NiTaO4 [I41md, tetragonal], gap: G0W0, wavelength: 365, period: 100, width: 30, height: 150
functional: Meep, on r2SCAN with the gap of VASP's G₀W₀@r2SCAN
ER of the wire-grid polarizer (WGP) at 365 nm: 9.4 dB
wire-grid polarizer transmittance at 365 nm: 78 %

Ni7B3 [P63mc, hexagonal]
functional: Meep, on r2SCAN
ER of the wire-grid polarizer (WGP) at 365 nm: 23.6 dB
wire-grid polarizer transmittance at 365 nm: 65 %

V2O3 [C2/c, monoclinic]
functional: Meep, on r2SCAN+U with the gap of HSE06
ER of the wire-grid polarizer (WGP) at 365 nm: 7.9 dB
wire-grid polarizer transmittance at 365 nm: 78 %

Y3SiO [Pnma, orthorhombic]
functional: Meep, on r2SCAN
ER of the wire-grid polarizer (WGP) at 365 nm: 20.4 dB
wire-grid polarizer transmittance at 365 nm: 65 %